Computed values

In2Ga2TeSe2S [Pm, No. 6] was studied in r2SCANh (remark: doubtful: it includes the strain energy of another functional's geometry), where its energy of mixing ΔE_mix (reference states: In4TeSe2S and Ga4TeSe2S, both in space group Pm) equals 24.16 meV/atom.